First-principles data

r²SCAN run on a-InGaZnO4 at a low density of 5.24 g/cm³, O atom (bonded to 1 In and 2 Ga; 3.10 Å from the defect) at an O vacancy (charge 0; the missing O was bonded to 2 Ga and 1 Zn; nearest metals Ga at 1.5 Å, Ga at 1.6 Å, Zn at 1.9 Å, Zn at 3.1 Å and Ga at 3.7 Å) (remark: not checked against measurements; a learned potential made the glass; with the core hole its sign may differ) finished: initial-state O 1s binding-energy shift (relative to its element's mean in the defect-free film) = 0.60 eV, initial-state O 1s binding-energy shift (relative to the same atom without the defect) = -0.11 eV